Task: estimate the RPBE ΔSCF on r2SCAN+rVV10 geometries result for a surface Ir atom (bonded to 9 Ir, and to Si of the adsorbate; 1.2 Å below the adsorbate-free surface's top heavy atom) beside reacted SiH3 (split into Si (on Ir and O), OH (with O from the slab, with no bond to the surface) and 2 × H (on Ir)) on O-covered Ir(111) (0.25 ML, fcc sites, 2×2) (coverage 0.98 per nm²) (remark: its lab check passed, but had no case like this; other products may be lower).
Answer: Ir 4f7/2 BE (vs. EF, one-point calibration to experiment) 60.54 eV and Ir 4f7/2 BE shift from the substrate signal -0.27 eV